PbMo(BO3)2 (space group R-3) by r2SCAN+U -> mean local plus induced spin moment per Mo atom 2 μ_B
La2NiTiO6 (space group P21/c) by r2SCAN+U -> mean local plus induced spin moment per Ni atom 2 μ_B
SrCa2VF8 (space group P2/m) by r2SCAN+U -> mean local plus induced spin moment per V atom 3 μ_B
monoclinic HfCrNaS4 (space group P2/m, No. 10) by r²SCAN -> mean local plus induced spin moment per Cr atom 3 μ_B
triclinic Hg3AgCl8 (space group P-1, No. 2) by r2SCAN+rVV10 -> mean local plus induced spin moment per Ag atom 1 μ_B
triclinic MnP2F12 (space group P-1, No. 2) by r2SCAN+U+rVV10 -> mean local plus induced spin moment per Mn atom 5 μ_B
rhombohedral VNi3Se3S (space group R3m, No. 160) by r²SCAN -> mean local plus induced spin moment per Ni atom 0.96 μ_B
Ca2CoNbO6 (space group P21/m) by r²SCAN -> mean local plus induced spin moment per Co atom 3.75 μ_B